Compound & Space group & System & Functional & Remark & Result \\
\hline
Sn₄Ni₃ & C2/m, #12 & strained +3.6% in shear between [010] and [100] & BLYP & - & density of states within about 0.2 eV of the Fermi level 0.423 states/eV per atom \\
ordered Sr₀.₅Ca₀.₅Rh₂Sn₂ & Cmmm, #65 & [001] axis strained uniaxially by +1.5% & TM & - & density of states within about 0.2 eV of the Fermi level 0.432 states/eV per atom \\
CuMgP & P6̄2m, #189 & - & DFT-PBEsol & - & density of states within about 0.2 eV of the Fermi level 0.035 states/eV per atom; shear modulus (Hill average) 53.42 GPa; Young's modulus (Hill average) 136.9 GPa; elastic constant C11 188.3 GPa; elastic constant C12 66.31 GPa; elastic constant C13 58.35 GPa \\
SnGaNi & F4̄3m, #216 & - & DFT-HSE06 & - & density of states within about 0.2 eV of the Fermi level 0.260 states/eV per atom; mean Fermi velocity 12.47 10⁵ m/s \\
ordered NaGaS₁.₅Se₀.₅ & P3m1, #156 & under an applied pressure of 3 GPa & DFT (LDA) & - & density of states within about 0.2 eV of the Fermi level 0.451 states/eV per atom \\
FeCoSb & P4/nmm, #129 & - & r2SCAN-L & - & density of states within about 0.2 eV of the Fermi level 0.628 states/eV per atom; spin polarisation near the Fermi level -40.81 %; largest spin moment on one atom 2.700 μB \\
In₃Ti₂La & P4/mmm, #123 & - & DFT-r2SCAN & - & density of states within about 0.2 eV of the Fermi level 0.691 states/eV per atom; spin polarisation near the Fermi level 9.57 %; largest spin moment on one atom 1.022 μB \\
MoZrS₄ & Pm, #6 & biaxially strained by +3% in the (001) plane, cell otherwise fixed & r2SCAN+D3(BJ) & - & density of states within about 0.2 eV of the Fermi level 0.631 states/eV per atom; energy relative to the unstrained cell 24.35 meV/atom; mean in-plane stress, positive in tension 6.142 GPa \\
Z-phase CrNbN & - & - & DFT-PBEsol & - & density of states within about 0.2 eV of the Fermi level 0.378 states/eV per atom \\
LuScZnIn & I4/mmm & -1.5% biaxial strain in the (110) plane & DFT-PBEsol & - & density of states within about 0.2 eV of the Fermi level 0.704 states/eV per atom; energy relative to the unstrained cell 2.298 meV/atom; mean in-plane stress, positive in tension -1.264 GPa \\
CdPdRhSc & F4̄3m, #216 & - & HISS & - & density of states within about 0.2 eV of the Fermi level 0.435 states/eV per atom; mean Fermi velocity 4.745 10⁵ m/s \\
W3NbC4 & Amm2 & - & BEEF-vdW & - & density of states within about 0.2 eV of the Fermi level 0.414 states/eV per atom \\
Nb₃W₅ & P4̄m2, #115 & - & DFT-HSE06 & doubtful & density of states within about 0.2 eV of the Fermi level 0.725 states/eV per atom \\
In₄Ag & C2/m, #12 & - & DFT-HSE06 & - & density of states within about 0.2 eV of the Fermi level 0.352 states/eV per atom \\
Sn₄CuAg & P4/mmm, #123 & - & rMGGAC & - & density of states within about 0.2 eV of the Fermi level 0.438 states/eV per atom \\
Ga₃PtLa & I4mm, #107 & - & DFT-HSE06 & - & density of states within about 0.2 eV of the Fermi level 0.346 states/eV per atom \\
AlAuMoTi & Pmmm, #47 & - & DFT-HSE06 & - & density of states within about 0.2 eV of the Fermi level 0.409 states/eV per atom; mean Fermi velocity 4.237 10⁵ m/s \\
cubic Laves phase Cr₂Ta & - & - & DFT-HSE06 & - & density of states within about 0.2 eV of the Fermi level 0.527 states/eV per atom \\
InPd₇ & I4/mmm, #139 & [100] axis strained uniaxially by +2% & DFT-PBEsol & - & density of states within about 0.2 eV of the Fermi level 1.268 states/eV per atom; energy relative to the unstrained cell 1.358 meV/atom; uniaxial stress, positive in tension 1.503 GPa \\
AlAgMoTi & Pmmm, #47 & - & rSCAN & - & density of states within about 0.2 eV of the Fermi level 0.498 states/eV per atom; mean Fermi velocity 3.315 10⁵ m/s \\
MgLa2Ag & Fm-3m & - & DFT-PBEsol & - & density of states within about 0.2 eV of the Fermi level 1.287 states/eV per atom; mean Fermi velocity 2.960 10⁵ m/s; Drude plasma energy (mean over directions) 4.151 eV; resistivity times mean free path, ρλ (mean over directions) 12.52 10⁻¹⁶ Ω m² \\
VSi₂ & P6₂22, #180 & with the lattice vectors of HfSi₂ & DFT-r2SCAN & - & density of states within about 0.2 eV of the Fermi level 0.618 states/eV per atom \\
CaCuIn2 & Cmcm & at 0.5 GPa & DFT-r2SCAN & - & density of states within about 0.2 eV of the Fermi level 0.279 states/eV per atom \\
Ta2CoAl3 & R-3m & - & DFT-PBEsol & - & density of states within about 0.2 eV of the Fermi level 0.784 states/eV per atom; shear modulus (Hill average) 118.7 GPa; Young's modulus (Hill average) 293.3 GPa; elastic constant C11 331.9 GPa; elastic constant C12 94.99 GPa; elastic constant C13 114.4 GPa \\
LaSc2Mg3 & P4/mmm & - & rMS-RPBEl & - & density of states within about 0.2 eV of the Fermi level 1.074 states/eV per atom \\
Pd2CuSn2 & P-3m1 & on the lattice of Pd2AgSn2 & BEEF-vdW & - & density of states within about 0.2 eV of the Fermi level 0.308 states/eV per atom \\
V₅Ti & C2/m, #12 & - & DFT-HSE06 & doubtful: it relaxed to a cell whose proportions differ from the given one's by over 8% & density of states within about 0.2 eV of the Fermi level 1.018 states/eV per atom \\
PtCu₃ & Pm3̄m, #221 & - & DFT-r2SCAN & - & density of states within about 0.2 eV of the Fermi level 0.418 states/eV per atom; mean Fermi velocity 5.615 10⁵ m/s; shear modulus (Hill average) 59.88 GPa; Young's modulus (Hill average) 162.5 GPa; elastic constant C11 237.1 GPa; elastic constant C12 165.2 GPa \\
Ag₃ScY₂ & P4/mmm, #123 & - & BEEF-vdW & - & density of states within about 0.2 eV of the Fermi level 0.755 states/eV per atom \\
RhRu₃ & Pmm2, #25 & - & OFR2 & - & density of states within about 0.2 eV of the Fermi level 0.893 states/eV per atom; mean Fermi velocity 5.061 10⁵ m/s \\
Pt₅Mg & Cmmm, #65 & [100] axis strained uniaxially by +0.75% & HISS & - & density of states within about 0.2 eV of the Fermi level 0.459 states/eV per atom \\
TiNb₂Mg & P4/mmm, #123 & with the lattice vectors of MgZr₂Ti & HISS+SOC & - & density of states within about 0.2 eV of the Fermi level 0.987 states/eV per atom; mean Fermi velocity 2.456 10⁵ m/s \\